{"compound": "CuAl2Se3I", "space_group": "Cm", "system": "(010) surface, 9.7 Å film", "method": "PET-OMat-S+D3(BJ) (machine-learned potential)", "surface energy σ [J/m²]": 0.64}
{"compound": "LaAu2ZnGa2", "space_group": "P-3m1", "system": "(11-20) surface, 8.7 Å film", "method": "r2SCAN+SOC", "surface energy σ [J/m²]": 1.03}
{"compound": "(110) SrSn₂Te₃ surface", "space_group": "#26", "system": "4.0-Å-thick slab", "method": "r²SCAN", "surface energy σ [J/m²]": 0.22}
{"compound": "K2HfH6", "space_group": "P-62m", "system": "(10-10) surface, 10.9 Å film", "method": "PBEsol", "surface energy σ [J/m²]": 0.42}
{"compound": "(010) Cu₂ZnSiSSe₃ surface", "space_group": "#8", "system": "15.4-Å-thick slab", "method": "HSE06", "surface energy σ [J/m²]": 0.45}
{"compound": "(110) CaRhN surface", "space_group": "#123", "system": "12.6-Å-thick slab", "method": "PET-MAD-S 1.6 (machine-learned potential)", "surface energy σ [J/m²]": 0.82}
{"compound": "(112̄0) TlCoBiCl₆ surface", "space_group": "#149", "system": "13.4-Å-thick slab", "method": "PBEsol", "surface energy σ [J/m²]": 0.13}
{"compound": "GdZnPO", "space_group": "R-3m", "system": "(11-20) surface, 9.7 Å film", "method": "MACE-MPA-0 (machine-learned potential)", "surface energy σ [J/m²]": 1.03}